DFT results

| Compound | Space group | Case | Functional | Remark | Result |
|---|---|---|---|---|---|
| AlNi | Pm3̄m | random substitution of aluminum by germanium, 11.8 per 100 lattice sites, or 24% of the Al sites | PBEsol | - | density 6.77 g/cm³; volume change from the perfect crystal with as many sites (uncertain by 0.5 points or more) 1.3 % |
| GaAs | - | Cl_As, net spin 1 μB at charge +1 and 0 μB at charge 0 | r2SCAN | one charge is never the lowest (negative U); one vibration describes it poorly; such values missed their lab check | effective phonon energy (charge +1, along the +1/0 configuration coordinate) 11 meV; effective phonon energy (charge 0, along the +1/0 configuration coordinate) 16 meV |
| hydrogen-covered InN(0001) | - | reaction B(C2H5)3(g) + H* → B(C2H5)2* + C2H6(g) (exchange with a surface group; the molecule's C atom bonds to the surface group's H atom, and the rest of the molecule stays on the surface) at a surface In atom, H on three top atoms in four, 1.30 nm² cell | transition-state theory on rev-vdW-DF2//r2SCAN+rVV10 | not checked against measurements | log10 of the rate constant of crossing the barrier in s⁻¹ (from the adsorbed state, 400 °C) 6.5; log10 of the rate constant of crossing the barrier in s⁻¹ (from the adsorbed state, 550 °C) 7.7; log10 of the rate constant of crossing the barrier in s⁻¹ (from the adsorbed state, 700 °C) 8.5 |
| Mn at the (11-24)[1-100] symmetric tilt grain boundary in hcp Ru | - | substituting for Ru, 1.55 solute atoms per nm² | r2SCAN + Landauer transport | this method missed its lab check on pure metals' clean boundaries; what a magnetic solute adds depends strongly on the functional; may not be converged | specific resistance of one spin channel alone (spin up) 1.39 fΩ m²; specific resistance of one spin channel alone (spin down) 1.43 fΩ m² |
| reaction of MoF₅ with HCOOH to form Mo(HCOO)F₄ and HF in the gas phase | - | - | transition-state theory with Eckart tunneling on ωB97M-V//ωB97X-D3(BJ) | this method missed its lab check on rates; a lower saddle may exist; overstated, as the saddle lies below the reactants | log10 of the rate constant in cm³ molecule⁻¹ s⁻¹ (100 °C, high-pressure limit) -13.6; log10 of the rate constant in cm³ molecule⁻¹ s⁻¹ (200 °C, high-pressure limit) -13.8; log10 of the rate constant in cm³ molecule⁻¹ s⁻¹ (300 °C, high-pressure limit) -13.9; log10 of the rate constant in cm³ molecule⁻¹ s⁻¹ (400 °C, high-pressure limit) -13.9 |
| Al₂O₃(0001) (α phase, bare surface) | - | band of the rock of CH3 bonded to N (the 4th highest in wavenumber of 4 such; 5 modes per cell) at the reacting site after the step SiMe2(NMe2)2 → SiMe2(NMe2)* + NMe2*, 1.4 nm² cell | PBEsol | not checked against measurements; other bonds also changed, which the equation doesn't show; the product may have lower forms | infrared intensity (per cell, field normal to the surface) 1.5 km/mol |
| wurtzite GaN | P63mc | Al on Ga's site next to a vacancy of Ga, net spin 3 μB at charge 0 and 2 μB at charge -1 | HSE06 | the spin is unsure; such barriers missed their lab check, and real ones can be far lower | classical capture barrier from the configuration-coordinate curves (hole capture at charge -1) 0.71 eV; Marcus capture barrier (hole capture at charge -1) 0.45 eV |
| the transition state of the gas-phase protolysis Ta(OH)2Br3 + H2O → Ta(OH)3Br2 + HBr | - | singlet path, step 1 of 2 | ωB97X-D3(BJ) | - | magnitude of the imaginary frequency 66 cm-1; total Hirshfeld charge on the first reactant's atoms -0.14 e |
| clean (111) surface of aluminum | - | C atom (in C8H13Pt; bonded to H, 2 C and Pt; one of 4 alike) of the adsorbed product of the step Pt(MeCp)Me3 → Pt(MeCp)Me2* + Me*, coverage 0.91 per nm² | r2SCAN ΔSCF on r2SCAN+rVV10 geometries | not checked against measurements; the product may have lower forms | core-level C 1s binding-energy shift (relative to C bonded to H, 2 C and Pt in gaseous Pt(MeCp)Me3, C-C 1.43 Å, C-Pt 2.33 Å, after adding the adsorbate-free surface's work function) -1.47 eV; initial-state part of the C 1s shift (relative to C bonded to H, 2 C and Pt in gaseous Pt(MeCp)Me3, C-C 1.43 Å, C-Pt 2.33 Å, after adding the adsorbate-free surface's work function) 0.34 eV; final-state (screening) part of the C 1s shift (relative to C bonded to H, 2 C and Pt in gaseous Pt(MeCp)Me3, C-C 1.43 Å, C-Pt 2.33 Å, after adding the adsorbate-free surface's work function) -1.81 eV |
| rupture of the B–O bond of B(OH)₂-OSi(OH)₃ (a molecular model of borosilicate glass) by the HF₂⁻ anion in water | - | 1 further explicit water, etchant at 1 mol/L, associative path | ωB97M-V/C-PCM//B3LYP-D4 | this method missed its lab check; the change with temperature is unreliable; with so few waters the barrier may be far off | log10 of the Eyring rate per bond in s⁻¹ (80 °C, 1 mol/L of etchant) 4.9 |
| polar orthorhombic HfO₂ | Pca2₁ | Mnᵢ | DD-RSH-CAM | this charge state isn't settled | distance from the Mn atom to its nearest neighbour, O (charge +5) 1.83 Å; distance from the Mn atom to its nearest neighbour, O (charge +4) 1.83 Å; distance from the Mn atom to its nearest neighbour, O (charge +3) 1.83 Å; distance from the Mn atom to its nearest neighbour, O (charge +2) 1.95 Å; distance from the Mn atom to its nearest neighbour, O (charge +1) 1.95 Å; distance from the Mn atom to its nearest neighbour, O (charge 0) 1.94 Å |
| zinc-blende ZnS | F-43m | Au on Zn's site, net spin 1 μB at charge 0 and 0 μB at charge -1 | HISS | - | mass-weighted displacement ΔQ between the charge states (0/-1) 3.83 amu^½ Å; largest displacement of an atom between the charge states (0/-1) 0.20 Å |
| non-crystalline In-Ga oxide of metal composition In:Ga = 1:1 | - | hydroxyl's O at interstitial H (charge +1) | r2SCAN with a full core hole | such values missed their lab check; a learned potential made the glass; some sites include a lasting rearrangement of the glass | shift of the onset of the O K-edge absorption (relative to the same atom without the defect, highest of 32 sites) 2.60 eV; scatter (1σ) of the shift of the onset of the O K-edge absorption (over 32 sites) 0.42 eV; shift of the onset of the O K-edge absorption (relative to the same atom without the defect, mean over the 5 sites where it's bonded to 2 In) 2.11 eV; shift of the onset of the O K-edge absorption (relative to the same atom without the defect, mean over the 9 sites where it's bonded to 2 In and 1 Ga) 1.90 eV; shift of the onset of the O K-edge absorption (relative to the same atom without the defect, mean over the 5 sites where it's bonded to 3 In) 2.09 eV; shift of the onset of the O K-edge absorption (relative to the same atom without the defect, mean over the 9 sites where it's bonded to 1 In and 1 Ga) 1.62 eV |
| amorphous SiO₂ with a surface OH density of 4.1 nm⁻² | - | band of the rock of CH2 bonded to C and Si (mixed with the rock of CH2 bonded to two C; one mode per cell) at the reacting site after the step O-H* + O-Si(nPr)Cl2* → (O)2Si(nPr)Cl* + HCl (earlier: Si(nPr)Cl3 binds at O-H and loses Cl as HCl), 1.5 nm² cell | rev-vdW-DF2 | such values missed their lab check in r2SCAN+rVV10; one small patch, and a learned potential made the glass; the product may have lower forms; less sure, as it couples to atoms that were held | harmonic wavenumber 658 cm-1 |
| Ta₂C | P3̄m1 | Mgᵢ diffusion | r2SCAN | - | Bader charge of Mg (at the transition state) 1.34 e; magnetic moment of Mg (at the transition state) 0 μB; relaxation volume (at the transition state) 19.0 Å³; shortest Mg-Ta distance (at the transition state) 2.22 Å; shortest Mg-C distance (at the transition state) 2.23 Å |
| clean (111) surface of platinum | - | C atom (bonded to 3 H and N; one of 8 alike) of intact adsorbed Hf(NMe2)4, coverage 0.94 per nm² | r2SCAN+rVV10 | - | shortest bond length C-H 1.09 Å; longest bond length C-H 1.10 Å; bond length C-N 1.47 Å; height above the adsorbate-free surface's top heavy atom 2.8 Å |